Relaxed structures from a DFT study of these cases:
- Si on N's site with added H near the interface of Si3N4 on the polar faces of GaN
- Si on N's site near the interface of Si3N4 on the polar faces of GaN

They can include metastable forms and reference structures, such as a clean host or a free molecule. Learned potentials proposed many of the starting structures, and made any amorphous part.

A periodic cell (Ga75H22N145Si51, charge +1, net moment 1 μB), relaxed in r2SCAN:
293
Lattice="11.4786 0 0 -0.4415 11.4701 0 -0.2932 -0.2245 23.9293" pbc="T T T"
H 7.218 10.332 0.005
N 10.166 1.233 0.43
N 0.039 6.624 0.531
N 9.189 4.396 0.67
N 6.138 4.976 0.749
N 1.696 0.436 0.83
N 7.001 1.964 0.791
N 3.848 2.713 0.829
N 0.771 3.561 0.823
N 3.075 5.764 0.831
N 2.183 8.855 0.791
N 10.545 9.636 0.76
N 4.313 11.094 0.775
N 8.309 7.351 0.912
N 5.271 8.074 0.862
N 7.419 10.411 0.991
Ga 8.745 2.497 1.24
Ga 0.407 1.678 1.338
Ga 1.806 7.023 1.312
Ga 10.142 7.836 1.314
Ga 0.857 10.179 1.34
Ga 9.233 10.976 1.282
Ga 6.535 0.277 1.445
Ga 3.387 0.903 1.435
Ga 5.699 3.17 1.393
Ga 2.592 4.082 1.445
Ga 10.955 4.862 1.391
Ga 7.851 5.551 1.43
Ga 4.764 6.258 1.388
Ga 7 8.621 1.518
Ga 3.931 9.336 1.462
N 0.359 1.738 3.316
N 8.806 2.502 3.264
N 10.976 4.811 3.307
N 7.882 5.533 3.348
N 1.726 7.079 3.296
N 10.119 7.841 3.289
N 0.84 10.12 3.325
N 9.222 10.945 3.268
N 6.547 0.196 3.4
N 3.494 0.947 3.384
N 5.665 3.256 3.356
N 2.581 3.996 3.389
N 4.832 6.313 3.36
N 7.004 8.622 3.425
N 3.93 9.362 3.381
Ga 1.699 0.461 3.935
Ga 7.024 1.996 3.949
Ga -0.01 6.573 3.926
Ga 8.331 7.323 3.936
Ga 10.544 9.667 3.892
Ga 10.099 1.237 3.979
Ga 3.915 2.731 4.009
Ga 0.817 3.5 3.977
Ga 9.222 4.266 3.964
Ga 6.112 5.023 3.999
Ga 3.047 5.796 3.955
Ga 5.24 8.078 4.032
Ga 2.149 8.844 3.964
Ga 7.467 10.425 3.992
Ga 4.355 11.153 4.036
N 1.711 0.481 5.909
N 7.023 1.987 5.926
N 0.827 3.497 5.939
N 9.232 4.282 5.924
N 6.13 5.025 5.943
N 3.049 5.788 5.924
N -0.006 6.537 5.867
N 8.317 7.331 5.875
N 2.168 8.847 5.913
N 10.56 9.683 5.873
N 10.1 1.223 5.955
N 3.92 2.739 5.962
N 5.242 8.087 5.969
N 7.476 10.411 5.959
N 4.355 11.153 5.985
Ga 10.124 7.837 6.286
Ga 7.891 5.551 6.547
Ga 0.882 10.162 6.473
Ga 6.569 0.211 6.585
Ga 3.464 0.967 6.6
Ga 0.39 1.724 6.604
Ga 8.772 2.503 6.58
Ga 5.685 3.242 6.578
Ga 2.594 4.013 6.582
Ga 11.003 4.776 6.568
Ga 4.806 6.291 6.582
Ga 1.747 7.069 6.561
Ga 7.011 8.624 6.565
Ga 3.918 9.362 6.591
Ga 9.232 10.915 6.613
N 1.055 10.189 8.448
N 8.746 2.56 8.537
N 5.659 3.227 8.533
N 11.036 4.731 8.534
N 7.845 5.546 8.491
N 4.834 6.276 8.536
N 1.865 7.047 8.514
N 6.907 8.669 8.516
N 3.913 9.364 8.535
N 6.519 0.227 8.553
N 3.445 0.969 8.562
N 0.385 1.704 8.593
N 2.594 3.997 8.55
Si 10.197 8.029 8.583
H 0.184 9.662 8.59
N 9.128 11.044 8.597
Ga 9.215 4.351 9.137
Ga 5.198 8.079 9.148
Ga 10.059 1.33 9.221
Ga 6.993 1.998 9.188
Ga 3.909 2.734 9.213
Ga 0.867 3.468 9.248
Ga 6.126 4.984 9.164
Ga 3.102 5.749 9.203
Ga 0.195 6.429 9.194
Ga 8.128 7.333 9.171
Ga 2.215 8.817 9.229
Ga 7.361 10.428 9.202
Ga 4.308 11.147 9.171
Ga 1.723 0.466 9.283
Ga 10.141 9.934 9.751
N 9.194 4.361 11.064
N 6.133 4.977 11.118
N 3.013 5.793 11.149
N -0.035 6.613 11.1
N 8.295 7.37 11.094
N 5.229 8.051 11.088
N 4.266 11.094 11.113
N 10.043 1.264 11.168
N 6.985 1.97 11.158
N 3.889 2.75 11.169
N 0.83 3.515 11.246
N 2.124 8.838 11.186
N 7.428 10.412 11.188
N 1.704 0.418 11.254
N 10.492 9.837 11.605
Ga 6.453 0.173 11.729
Ga 8.752 2.593 11.716
Ga 10.957 4.843 11.691
Ga 4.8 6.252 11.723
Ga 6.971 8.607 11.746
Ga 5.653 3.214 11.788
Ga 7.848 5.612 11.761
Ga 10.074 7.876 11.767
Ga 3.921 9.288 11.771
Ga 3.477 0.964 11.867
Ga 0.345 1.705 11.87
Ga 2.606 4.045 11.937
Ga 1.699 7.048 11.853
Ga 0.947 10.122 12.085
Ga 9.045 11.1 12.069
H 3.699 1.101 13.444
H 0.22 1.49 13.404
N 6.099 0.025 13.563
N 8.924 2.953 13.573
N 10.789 5.184 13.612
N 5.008 6.104 13.614
N 6.976 8.284 13.622
N 8.062 5.765 13.67
N 9.99 7.787 13.651
N 2.947 4.275 13.806
N 1.403 7.126 13.761
N 4.054 8.684 13.758
N 5.569 3.134 13.871
N 9.01 0.01 14.003
H -0.026 4.514 14.038
N 1.575 9.815 13.982
H 6.542 3.384 14.088
Si 9.14 4.571 14.115
H 4.255 9.619 14.149
Si 8.39 7.411 14.176
Si 5.488 7.609 14.218
Si -0.217 6.821 14.289
Si 4.551 4.65 14.368
H 0.449 2.643 14.472
Si 2.385 8.331 14.508
Si 5.586 1.345 14.607
H 9.313 10.982 14.56
Si 6.933 11.189 14.658
Si 8.813 1.741 14.762
N 0.551 3.389 15.164
N 7.236 1.386 15.32
Si 2.174 3.899 15.277
Si 0.888 10.596 15.27
N 1.512 0.802 15.514
N 10.661 10.641 15.686
N 3.37 2.729 15.849
N 9.201 4.316 15.777
N 4.645 0.448 15.915
N 10.093 1.835 15.932
N 5.687 7.642 15.924
N 8.466 7.857 15.873
N 6.573 10.167 15.941
N -0.388 6.78 16.031
N 4.708 4.826 16.095
Si 10.62 3.455 16.197
N 2.8 8.036 16.187
Si -0.107 0.8 16.299
Si 3.013 1.17 16.289
H 9.034 5.098 16.397
N 1.953 5.251 16.4
Si 7.033 8.582 16.457
Si 9.803 7.577 16.913
Si 4.371 7.921 16.922
N 1.28 10.019 16.904
Si 5.26 10.857 16.941
Si 4.537 3.334 16.991
H 6.425 2.059 17.077
Si 3.446 5.387 17.211
Si 0.504 5.745 17.168
Si -0.372 10.19 17.31
N 4.239 9.571 17.546
N 11.084 4.203 17.63
Si 2.503 9.162 17.619
N 5.691 2.352 17.728
H 6.813 6.036 17.842
N 2.582 1.345 17.931
N -0.146 0.308 18.014
N 10.299 8.908 17.951
N 9.398 6.423 18.097
N 4.062 6.688 18.112
N 6.854 0.112 18.181
N 3.49 3.993 18.201
N 7.084 8.759 18.163
H 2.039 0.605 18.347
N 0.608 6.742 18.598
H 8.735 2.134 18.677
Si 7.927 5.98 18.802
Si 2.668 2.722 18.94
Si 7.372 10.352 18.89
N 9.645 2.197 19.128
Si 10.064 3.877 19.065
Si 5.912 1.264 19.159
N 8.357 4.414 19.338
N 2.106 8.842 19.347
Si 10.36 0.676 19.429
Si 10.569 6.503 19.381
N 8.979 10.663 19.512
Si 6.503 8.114 19.729
Si 10.111 9.288 19.658
Si 4.279 6.266 19.835
N 4.977 -0.079 19.953
N 1.296 3.018 19.966
Si 1.609 7.259 19.951
N 3.816 2.288 20.116
N 10.931 4.97 20.085
N 5.432 4.89 20.164
N 2.568 5.849 20.278
N 7.499 6.85 20.254
N 9.901 7.761 20.325
N 4.896 7.913 20.281
N 6.641 9.744 20.324
N 6.403 2.461 20.372
Si 7.117 4.024 20.436
N 2.143 0.309 20.508
Si 1.131 4.645 20.614
N -0.028 9.879 20.612
Si 1.718 10.055 20.594
Si 3.776 0.73 20.794
Si 4.897 3.357 20.751
Si 4.782 9.725 20.809
N 10.992 0.925 21.137
Si 1.133 1.587 21.053
H -0.386 10.696 21.124
Si 8.695 7.363 21.474
H 0.169 8.227 21.527
N 0.709 7.362 21.566
N 3.14 9.868 21.685
Si 7.265 10.087 21.919
N 8.366 0.28 22.142
N 7.367 4.292 22.169
N 0.781 4.823 22.321
N 8.21 8.739 22.326
N 4.517 3.633 22.406
N 9.549 6.018 22.361
N 5.535 10.14 22.408
H 7.563 0.823 22.485
N 4.082 0.935 22.469
Si 9.805 1.255 22.49
N 1.681 2.292 22.533
N 10.127 3.028 22.508
H 5.501 6.117 22.553
Si -0.161 6.228 22.64
Si 8.973 4.386 22.824
Si 5.789 4.718 22.929
Si 3.433 2.402 23.038
Si 0.386 3.344 23.032
Si 4.058 10.826 22.956
H 1.957 8.635 23.699
H 10.172 9.392 23.668
H 7.962 7.282 23.829
H 5.011 7.9 23.771

A periodic cell (Ga75H22N145Si51, charge +1, net moment 1 μB), relaxed in r2SCAN:
293
Lattice="11.4786 0 0 -0.4415 11.4701 0 -0.2932 -0.2245 23.9293" pbc="T T T"
H 7.202 10.326 0.008
N 10.163 1.234 0.432
N 0.038 6.624 0.533
N 9.184 4.397 0.67
N 1.694 0.437 0.824
N 6.995 1.965 0.795
N 3.844 2.712 0.833
N 0.769 3.558 0.823
N 6.133 4.978 0.752
N 3.071 5.767 0.837
N 2.179 8.858 0.792
N 10.541 9.637 0.761
N 4.307 11.093 0.782
N 8.303 7.354 0.914
N 5.262 8.078 0.875
N 7.411 10.41 0.993
Ga 8.74 2.497 1.238
Ga 0.406 1.675 1.342
Ga 1.805 7.03 1.315
Ga 10.138 7.837 1.313
Ga 0.854 10.182 1.34
Ga 9.225 10.977 1.278
Ga 6.528 0.277 1.447
Ga 3.379 0.903 1.445
Ga 5.694 3.172 1.396
Ga 2.588 4.083 1.446
Ga 10.951 4.859 1.385
Ga 7.847 5.553 1.432
Ga 4.76 6.26 1.394
Ga 6.994 8.621 1.526
Ga 3.92 9.339 1.48
N 0.361 1.731 3.324
N 8.799 2.504 3.264
N 10.971 4.804 3.3
N 1.73 7.094 3.301
N 10.116 7.841 3.292
N 0.835 10.126 3.321
N 9.213 10.948 3.264
N 6.538 0.197 3.402
N 3.48 0.948 3.398
N 5.659 3.258 3.36
N 2.577 4.001 3.391
N 7.877 5.537 3.352
N 4.828 6.316 3.368
N 6.996 8.621 3.435
N 3.912 9.365 3.403
Ga -0.004 6.564 3.904
Ga 8.327 7.326 3.943
Ga 10.542 9.677 3.883
Ga 1.691 0.448 3.969
Ga 10.095 1.24 3.976
Ga 7.017 1.996 3.95
Ga 3.908 2.734 4.013
Ga 0.815 3.497 3.974
Ga 9.216 4.267 3.961
Ga 6.107 5.026 4.004
Ga 3.042 5.802 3.958
Ga 5.229 8.083 4.041
Ga 2.125 8.861 3.999
Ga 7.46 10.427 3.993
Ga 4.349 11.157 4.046
N 0.01 6.515 5.837
N 1.698 0.455 5.95
N 10.097 1.228 5.95
N 7.014 1.986 5.927
N 0.826 3.493 5.936
N 9.222 4.284 5.923
N 6.126 5.031 5.95
N 3.045 5.795 5.929
N 8.328 7.339 5.892
N 10.546 9.688 5.852
N 3.912 2.741 5.966
N 5.227 8.097 5.981
N 2.121 8.873 5.961
N 7.466 10.411 5.958
N 4.35 11.156 5.994
Ga 10.168 7.835 6.222
Ga 7.889 5.558 6.55
Ga 6.566 0.208 6.595
Ga 3.457 0.967 6.606
Ga 0.388 1.725 6.611
Ga 8.765 2.501 6.575
Ga 5.68 3.243 6.579
Ga 2.589 4.018 6.585
Ga 10.997 4.767 6.552
Ga 4.799 6.297 6.587
Ga 1.739 7.072 6.564
Ga 7.002 8.627 6.568
Ga 3.89 9.372 6.6
Ga 0.81 10.16 6.609
Ga 9.224 10.916 6.597
N 8.74 2.546 8.532
N 5.663 3.231 8.534
N 11.015 4.703 8.519
N 7.841 5.556 8.499
N 4.815 6.288 8.542
N 1.81 7.065 8.52
Si 10.061 7.966 8.497
N 6.883 8.669 8.521
N 3.844 9.379 8.544
N 6.547 0.204 8.562
N 3.469 0.983 8.565
N 0.393 1.712 8.596
N 2.588 4.012 8.554
N 0.823 10.208 8.599
N 9.187 10.998 8.576
Ga 9.199 4.335 9.142
Ga 5.15 8.103 9.149
Ga 10.062 1.319 9.204
Ga 6.988 1.986 9.19
Ga 3.911 2.751 9.218
Ga 6.108 4.988 9.168
Ga 3.076 5.774 9.204
Ga 0.168 6.374 9.188
Ga 8.032 7.325 9.249
Ga 2.11 8.87 9.233
Ga 7.43 10.411 9.21
Ga 4.32 11.147 9.177
Ga 1.758 0.485 9.289
Ga 0.866 3.463 9.254
H -0.323 8.289 9.454
Ga 10.59 10.074 9.518
N 10.052 1.261 11.147
N 9.189 4.356 11.065
N 6.131 4.983 11.12
N 3.006 5.8 11.149
N -0.051 6.601 11.088
N 8.285 7.373 11.126
N 5.223 8.056 11.087
N 4.269 11.096 11.116
N 6.986 1.969 11.159
N 3.893 2.76 11.172
N 0.828 3.521 11.249
N 2.119 8.838 11.193
N 7.428 10.408 11.18
N 1.72 0.435 11.271
N 10.545 9.821 11.461
Ga 6.462 0.168 11.725
Ga 8.758 2.58 11.714
Ga 10.951 4.841 11.7
Ga 4.793 6.257 11.724
Ga 10.078 7.91 11.739
Ga 5.658 3.216 11.792
Ga 7.846 5.604 11.777
Ga 1.686 7.049 11.848
Ga 6.957 8.622 11.759
Ga 3.913 9.291 11.77
Ga 3.49 0.973 11.876
Ga 0.347 1.708 11.87
Ga 2.605 4.051 11.938
Ga 9.085 11.053 11.973
Ga 0.951 10.126 12.088
H 0.199 1.499 13.402
H 3.741 1.118 13.453
N 6.101 0.005 13.557
N 8.933 2.954 13.567
N 10.785 5.191 13.615
N 5.01 6.102 13.613
N 9.99 7.806 13.63
N 6.972 8.288 13.627
N 8.066 5.769 13.678
N 2.949 4.274 13.806
N 1.399 7.127 13.757
N 4.053 8.68 13.758
N 5.575 3.132 13.872
N 9.021 -0.004 13.962
H -0.027 4.525 14.045
N 1.579 9.816 13.984
H 6.548 3.381 14.094
Si 9.14 4.569 14.119
H 4.255 9.615 14.146
Si 8.394 7.42 14.169
Si 5.486 7.607 14.221
Si -0.223 6.832 14.281
Si 4.554 4.646 14.368
H 0.448 2.646 14.469
Si 2.385 8.329 14.507
H 9.321 10.971 14.517
Si 5.592 1.33 14.596
Si 6.948 11.175 14.639
Si 8.825 1.723 14.739
N 0.55 3.392 15.16
N 7.248 1.373 15.299
Si 2.174 3.899 15.277
Si 0.893 10.595 15.273
N 1.516 0.802 15.511
N 10.666 10.636 15.686
N 3.37 2.73 15.849
N 9.199 4.312 15.78
N 4.651 0.448 15.911
N 10.096 1.83 15.92
N 5.69 7.64 15.926
N 8.47 7.862 15.867
N 6.581 10.166 15.936
N -0.39 6.785 16.024
N 4.71 4.825 16.095
Si 10.618 3.45 16.194
N 2.802 8.034 16.187
Si -0.105 0.797 16.294
Si 3.017 1.17 16.286
H 9.04 5.098 16.398
N 1.953 5.251 16.4
Si 7.036 8.582 16.455
Si 9.804 7.58 16.912
Si 4.373 7.92 16.922
N 1.286 10.022 16.907
Si 5.266 10.857 16.934
Si 4.538 3.333 16.989
H 6.427 2.057 17.075
Si 3.446 5.386 17.211
Si 0.503 5.746 17.163
Si -0.368 10.19 17.311
N 4.244 9.57 17.543
N 11.083 4.202 17.626
Si 2.508 9.162 17.619
N 5.694 2.35 17.725
H 6.812 6.036 17.841
N 2.589 1.343 17.93
N -0.145 0.309 18.012
N 10.302 8.908 17.952
N 9.398 6.424 18.094
N 4.062 6.687 18.112
N 6.855 0.111 18.179
N 3.493 3.992 18.201
N 7.086 8.759 18.162
H 2.048 0.6 18.347
N 0.607 6.741 18.594
H 8.734 2.134 18.677
Si 7.926 5.981 18.8
Si 2.67 2.72 18.939
Si 7.373 10.352 18.89
N 9.644 2.197 19.126
Si 10.064 3.877 19.062
Si 5.913 1.263 19.158
N 8.357 4.415 19.338
N 2.108 8.841 19.347
Si 10.361 0.676 19.426
Si 10.569 6.503 19.379
N 8.98 10.663 19.512
Si 6.503 8.114 19.728
Si 10.111 9.288 19.657
Si 4.279 6.265 19.835
Si 1.608 7.258 19.949
N 4.978 -0.08 19.956
N 1.297 3.017 19.965
N 3.815 2.287 20.118
N 10.931 4.97 20.083
N 5.43 4.89 20.167
N 2.567 5.848 20.277
N 7.499 6.849 20.253
N 9.901 7.761 20.324
N 4.896 7.912 20.281
N 6.641 9.743 20.325
N 6.402 2.461 20.372
Si 7.116 4.025 20.435
N 2.144 0.307 20.509
Si 1.13 4.644 20.612
N -0.027 9.879 20.612
Si 1.718 10.054 20.595
Si 3.777 0.729 20.797
Si 4.897 3.356 20.753
Si 4.782 9.725 20.811
N 10.992 0.925 21.136
Si 1.133 1.587 21.052
H -0.386 10.696 21.124
Si 8.695 7.363 21.474
H 0.169 8.226 21.526
N 0.708 7.36 21.564
N 3.139 9.866 21.687
Si 7.265 10.086 21.921
N 8.365 0.279 22.143
N 7.364 4.293 22.169
N 0.78 4.822 22.321
N 8.209 8.737 22.327
N 4.516 3.631 22.41
N 9.548 6.018 22.362
N 5.534 10.139 22.411
H 7.562 0.822 22.484
N 4.082 0.932 22.472
Si 9.804 1.255 22.489
N 1.68 2.292 22.532
N 10.124 3.028 22.509
H 5.498 6.118 22.556
Si -0.161 6.228 22.639
Si 8.971 4.387 22.823
Si 5.786 4.719 22.931
Si 3.431 2.399 23.041
Si 0.385 3.343 23.031
Si 4.055 10.823 22.96
H 1.961 8.641 23.7
H 10.168 9.392 23.668
H 7.954 7.287 23.832
H 4.998 7.91 23.784

A periodic cell (Ga75H22N145Si51, charge +1, net moment 1 μB), relaxed in r2SCAN:
293
Lattice="11.4786 0 0 -0.4415 11.4701 0 -0.2932 -0.2245 23.9293" pbc="T T T"
N 10.156 1.234 0.418
N 0.031 6.617 0.518
N 9.18 4.393 0.666
N 6.124 4.972 0.746
N 6.989 1.963 0.792
N 3.839 2.711 0.825
N 0.762 3.56 0.817
N 3.068 5.755 0.824
N 2.165 8.855 0.813
N 10.536 9.634 0.77
N 4.305 11.093 0.77
N 1.681 0.429 0.892
N 8.284 7.344 0.89
N 5.255 8.067 0.852
N 7.393 10.408 0.972
Ga 8.731 2.498 1.237
Ga 9.203 10.981 1.247
Ga 0.383 1.688 1.331
Ga 1.794 7.007 1.296
Ga 10.119 7.817 1.275
Ga 6.523 0.279 1.449
Ga 3.392 0.905 1.427
Ga 5.688 3.17 1.394
Ga 2.581 4.076 1.446
Ga 10.943 4.858 1.387
Ga 7.836 5.543 1.423
Ga 4.753 6.252 1.389
Ga 3.929 9.336 1.45
Ga 0.84 10.171 1.368
Ga 6.984 8.619 1.506
N 10.09 7.815 3.246
N 9.186 10.958 3.232
N 0.332 1.756 3.309
N 8.79 2.5 3.263
N 10.959 4.809 3.302
N 7.863 5.521 3.338
N 1.708 7.056 3.28
N 6.527 0.198 3.401
N 3.496 0.953 3.38
N 5.652 3.255 3.358
N 2.568 3.989 3.392
N 4.814 6.312 3.362
N 6.987 8.623 3.412
N 3.929 9.364 3.371
N 0.818 10.113 3.409
Ga 10.449 9.634 3.817
Ga 1.696 0.52 3.876
Ga -0.034 6.57 3.923
Ga 8.303 7.311 3.925
Ga 2.18 8.792 3.916
Ga 10.079 1.236 3.981
Ga 7.01 1.997 3.957
Ga 3.908 2.737 4.022
Ga 0.799 3.512 3.988
Ga 9.206 4.263 3.966
Ga 6.097 5.021 4.003
Ga 3.034 5.785 3.966
Ga 5.233 8.075 4.037
Ga 7.444 10.425 3.993
Ga 4.345 11.154 4.048
N 8.269 7.317 5.846
N 10.467 9.649 5.795
N 1.696 0.483 5.902
N 7.011 1.984 5.93
N 0.816 3.493 5.947
N 9.219 4.279 5.923
N 6.104 5.022 5.944
N 3.025 5.795 5.932
N -0.028 6.536 5.853
N 2.154 8.831 5.899
Ga 0.804 10.131 5.923
N 10.096 1.218 5.952
N 3.901 2.732 5.973
N 5.208 8.097 5.973
N 7.461 10.41 5.955
N 4.338 11.154 5.995
Ga 10.069 7.802 6.324
Ga 7.87 5.547 6.546
Ga 6.563 0.207 6.605
Ga 3.453 0.961 6.627
Ga 0.375 1.727 6.631
Ga 8.764 2.5 6.588
Ga 5.673 3.239 6.588
Ga 2.582 4.016 6.6
Ga 10.989 4.779 6.578
Ga 4.786 6.297 6.593
Ga 1.709 7.062 6.585
Ga 6.989 8.622 6.566
Ga 3.89 9.373 6.616
Ga 9.216 10.914 6.629
H 0.601 10.275 7.952
N 8.758 2.55 8.54
N 5.67 3.234 8.538
N 11.034 4.742 8.537
N 7.841 5.547 8.487
N 4.824 6.293 8.542
N 1.847 7.078 8.528
N 6.869 8.685 8.511
N 6.546 0.211 8.567
N 3.464 0.991 8.582
N 0.409 1.725 8.612
N 2.597 4.017 8.564
Si 10.139 8.019 8.577
N 3.837 9.387 8.553
N 9.207 11.007 8.597
N 0.841 10.249 8.936
Ga 9.218 4.351 9.14
Ga 10.078 1.311 9.224
Ga 7.003 1.993 9.195
Ga 3.924 2.762 9.229
Ga 6.122 4.996 9.169
Ga 3.087 5.778 9.215
Ga 0.156 6.471 9.204
Ga 8.075 7.344 9.168
Ga 5.158 8.107 9.157
Ga 7.444 10.418 9.209
Ga 4.321 11.154 9.193
Ga 0.862 3.498 9.263
Ga 2.14 8.84 9.302
Ga 1.773 0.57 9.406
Ga 10.514 9.959 9.643
N 9.207 4.364 11.064
N 6.148 4.993 11.117
N -0.014 6.617 11.121
N 8.31 7.38 11.082
N 5.235 8.066 11.093
N 4.278 11.108 11.132
N 10.067 1.268 11.166
N 7 1.975 11.162
N 3.912 2.771 11.186
N 3.025 5.806 11.159
N 2.146 8.844 11.245
N 7.447 10.413 11.181
N 0.84 3.53 11.26
N 1.748 0.477 11.371
N 10.553 9.839 11.575
Ga 6.484 0.17 11.726
Ga 8.772 2.592 11.716
Ga 10.967 4.861 11.7
Ga 4.812 6.264 11.727
Ga 10.099 7.912 11.741
Ga 6.986 8.617 11.743
Ga 5.682 3.233 11.799
Ga 7.869 5.623 11.757
Ga 3.938 9.3 11.803
Ga 3.531 0.997 11.913
Ga 0.344 1.737 11.917
Ga 2.615 4.061 11.945
Ga 1.708 7.05 11.88
Ga 9.091 11.068 12.014
Ga 0.964 10.137 12.132
H 0.15 1.541 13.443
H 3.869 1.171 13.499
N 6.111 -0.01 13.554
N 8.932 2.958 13.572
N 10.795 5.188 13.622
N 5.016 6.107 13.617
N 10.001 7.795 13.639
N 6.986 8.285 13.62
N 8.073 5.771 13.666
N 2.956 4.274 13.813
N 1.414 7.125 13.785
N 4.07 8.682 13.779
N 5.588 3.147 13.87
N 9.021 0.007 13.982
H -0.02 4.519 14.047
N 1.605 9.819 14.011
H 6.557 3.389 14.107
Si 9.146 4.573 14.116
Si 8.406 7.417 14.168
Si 5.502 7.608 14.223
H 4.273 9.614 14.175
Si -0.213 6.828 14.289
Si 4.564 4.649 14.369
H 0.45 2.652 14.478
Si 2.4 8.329 14.526
H 9.322 10.98 14.533
Si 5.562 1.323 14.568
Si 6.947 11.184 14.648
Si 8.814 1.733 14.747
N 0.557 3.392 15.177
N 7.231 1.379 15.295
Si 2.181 3.9 15.284
Si 0.904 10.596 15.288
N 1.519 0.805 15.514
N 10.675 10.636 15.693
N 9.201 4.318 15.78
N 4.647 0.437 15.911
N 10.092 1.834 15.928
N 3.377 2.728 15.853
N 5.7 7.639 15.93
N 8.477 7.862 15.869
N 6.585 10.167 15.941
N -0.382 6.783 16.033
N 4.717 4.825 16.098
Si 10.618 3.454 16.197
N 2.811 8.034 16.205
Si -0.105 0.801 16.293
Si 3.021 1.167 16.29
H 9.042 5.105 16.395
N 1.961 5.25 16.41
Si 7.044 8.583 16.454
Si 9.81 7.581 16.912
Si 4.386 7.92 16.93
N 1.294 10.029 16.924
Si 5.269 10.856 16.934
Si 4.546 3.331 16.989
H 6.422 2.043 17.062
Si 3.457 5.386 17.214
Si 0.509 5.745 17.167
Si -0.362 10.193 17.317
N 11.083 4.204 17.631
Si 2.517 9.163 17.626
N 4.255 9.569 17.555
N 5.699 2.344 17.723
H 6.814 6.037 17.842
N 2.591 1.342 17.933
N -0.144 0.313 18.014
N 10.309 8.909 17.956
N 9.401 6.427 18.098
N 4.076 6.685 18.118
N 6.863 0.11 18.18
N 3.503 3.991 18.204
N 7.094 8.757 18.164
H 2.043 0.603 18.345
N 0.612 6.74 18.6
H 8.742 2.135 18.658
Si 7.929 5.982 18.8
Si 2.672 2.722 18.936
Si 7.379 10.35 18.888
N 9.641 2.198 19.13
Si 10.064 3.878 19.064
Si 5.923 1.262 19.154
N 8.358 4.417 19.339
Si 10.36 0.677 19.423
Si 10.571 6.503 19.379
N 2.115 8.838 19.353
N 8.983 10.662 19.514
Si 6.506 8.115 19.726
Si 10.116 9.288 19.659
Si 4.284 6.265 19.836
N 4.982 -0.078 19.955
N 1.298 3.016 19.963
Si 1.613 7.257 19.951
N 3.809 2.29 20.123
N 10.932 4.971 20.086
N 5.435 4.891 20.17
N 2.572 5.847 20.279
N 7.501 6.85 20.255
N 9.906 7.761 20.327
N 4.9 7.913 20.285
N 6.644 9.744 20.323
N 6.401 2.461 20.37
Si 7.116 4.026 20.432
N 2.145 0.305 20.508
Si 1.133 4.644 20.607
N -0.024 9.877 20.618
Si 1.721 10.052 20.595
Si 4.897 3.356 20.749
Si 3.778 0.731 20.791
Si 4.787 9.725 20.805
Si 1.133 1.586 21.047
N 10.992 0.926 21.133
H -0.382 10.697 21.124
Si 8.696 7.365 21.47
H 0.171 8.225 21.527
N 0.712 7.359 21.568
N 3.143 9.866 21.687
Si 7.27 10.087 21.915
N 8.364 0.283 22.134
N 7.361 4.291 22.169
N 0.783 4.819 22.316
N 8.215 8.74 22.326
N 4.513 3.632 22.404
N 9.545 6.016 22.358
N 5.538 10.141 22.408
H 7.559 0.826 22.468
N 4.079 0.934 22.469
Si 9.801 1.26 22.475
N 1.674 2.283 22.535
N 10.122 3.03 22.502
H 5.497 6.119 22.554
Si -0.164 6.222 22.627
Si 8.968 4.386 22.819
Si 5.783 4.718 22.924
Si 4.059 10.825 22.949
Si 3.429 2.403 23.031
Si 0.382 3.343 23.024
H 1.922 8.653 23.719
H 10.2 9.404 23.675
H 7.922 7.27 23.809
H 4.994 7.886 23.76
H 6.856 10.109 23.923
